Computed values

ordered In<sub>0.375</sub>Al<sub>0.625</sub>P<sub>0.75</sub>As<sub>0.25</sub> (Pm), lead on the indium site (Pb<sub>In</sub>) (site 2 of 3), 1 out of 6 by LDA (remark: doubtful: it includes the strain energy of another functional's geometry) => substitution energy 1.57 eV
ordered Hf<sub>0.25</sub>Zr<sub>0.75</sub>S<sub>1.5</sub>Se<sub>0.5</sub> (P2/m), tantalum on the zirconium site (Ta<sub>Zr</sub>) (site 3 of 3), 1 out of 6 by MACE-MPA-0+D3(BJ) (machine-learned potential) => substitution energy 1.60 eV
pseudobrookite-type dialuminium titanium pentaoxide, iridium on the aluminum site (Ir<sub>Al</sub>), 1 out of 12 by r2SCAN => substitution energy 7.77 eV
YScCS (P6<sub>3</sub>mc), nitrogen on the carbon site (N<sub>C</sub>), 1 out of 8 by PBEsol => substitution energy -2.89 eV
BaZn5 (Cmcm), Ga substituting for Zn (site 2 of 3), 1 in 20 by PET-OMAD-S (machine-learned potential) => substitution energy -0.15 eV
ScBiO4 (Cmmm), Hf substituting for Sc, 1 in 4 by HSE06 => substitution energy -0.89 eV
Sn<sub>2</sub>As<sub>2</sub>Se<sub>5</sub> (P-3m1), bismuth on the selenium site (Bi<sub>Se</sub>) (next to 3 As), 1 out of 20 by HSE06 (remark: doubtful: it includes the strain energy of another functional's geometry) => substitution energy -0.31 eV
cubic double perovskite strontium aluminum niobate, arsenic on the niobium site (As<sub>Nb</sub>), 1 out of 4 by vdW-DF3-opt1 => substitution energy 5.95 eV
Ir<sub>3</sub>Co (P-6m2), aluminum on the cobalt site (Al<sub>Co</sub>), 1 out of 9 by r2SCAN => substitution energy -1.47 eV
HfSn<sub>3</sub>S<sub>2</sub>Se<sub>6</sub> (P2/m), tellurium on the sulfur site (Te<sub>S</sub>), 1 out of 4 by MS-B86bl (remark: doubtful: it includes the strain energy of another functional's geometry) => substitution energy 0.46 eV
B<sub>3</sub>Si (Imma), sulfur on the silicon site (S<sub>Si</sub>) (site 2 of 2), 1 out of 8 by r2SCAN => substitution energy -0.37 eV
La<sub>2</sub>Pd<sub>6</sub>B (R-3m), phosphorus on the boron site (P<sub>B</sub>), 1 out of 4 by r2SCAN => substitution energy -1.33 eV
MgPt<sub>2</sub>Ga (P4/mmm), nickel on the platinum site (Ni<sub>Pt</sub>), 1 out of 16 by PET-OMat-S (machine-learned potential) => substitution energy 0.85 eV
CuIn<sub>2</sub>AsS<sub>2</sub> (I-4m2), selenium on the sulfur site (Se<sub>S</sub>), 1 out of 10 by MS1 (remark: doubtful: it includes the strain energy of another functional's geometry) => substitution energy 0.05 eV
AgCu<sub>2</sub>PS<sub>4</sub> (Pmn2<sub>1</sub>), gold on the silver site (Au<sub>Ag</sub>), 1 out of 4 by HSE06 (remark: doubtful: it includes the strain energy of another functional's geometry) => substitution energy 0.75 eV
shandite Ni<sub>3</sub>Pb<sub>2</sub>S<sub>2</sub>, gallium on the nickel site (Ga<sub>Ni</sub>), 1 out of 12 by optPBE-vdW (remark: doubtful) => substitution energy 1.08 eV
Nb3Al2C (P4132), Ni substituting for Al, 1 in 8 by PBEsol => substitution energy -0.03 eV
Cd<sub>2</sub>Zn<sub>4</sub>S<sub>3</sub>Se<sub>3</sub> (Pm), indium on the zinc site (In<sub>Zn</sub>) (site 1 of 4), 1 out of 8 by r²SCAN+D3(BJ) => substitution energy 1.59 eV
Ni3In (P63/mmc), Pd substituting for Ni, 1 in 18 by PBEsol => substitution energy -0.27 eV
Ir3PtGe4 (Pm), Sb substituting for Ge (next to 4 Ir and 2 Pt), 1 in 16 by HSE06 => substitution energy 0.20 eV
LiCaUF₈ (I4̄, tetragonal), W_U center, 1/4 substitution by r2SCAN => substitution energy 5.69 eV
Hf<sub>2</sub>TaS<sub>4</sub>Se<sub>2</sub> (P-3m1), bismuth on the sulfur site (Bi<sub>S</sub>) (site 2 of 2), 1 out of 16 by HSE06+D3(BJ) (remark: doubtful: it includes the strain energy of another functional's geometry) => substitution energy 3.72 eV
OsCd<sub>2</sub>C<sub>6</sub>N<sub>6</sub> (P-31m), sulfur on the nitrogen site (S<sub>N</sub>), 1 out of 18 by SevenNet-l3i5+D3(BJ) (machine-learned potential) => substitution energy 1.66 eV
EuBi<sub>2</sub>O<sub>4</sub>Br (P4/mmm), calcium on the europium site (Ca<sub>Eu</sub>), 1 out of 4 by r2SCAN => substitution energy 2.07 eV